Computed values

Crystal & Space group & Theory & Result \\
\hline
beryllium aluminum oxide & Pnma, no. 62 & DFT (PBE) & longest distance from O to its first shell of neighbours 1.910 Å \\
Ni$_{2}$PAsS$_{2}$ & P2$_{1}$, no. 4 & PET-OMat-S (machine-learned potential) & formation energy -0.4 eV/atom \\